First-principles data

Ca2AlGaTa2O10 (C2) by MACE-MPA-0 (machine-learned potential) (remark: doubtful: the cell and its end members may not have kept one structure) => energy of mixing from CaAlTaO5 and CaGaTaO5 in the C2/c structure 0.183 meV/atom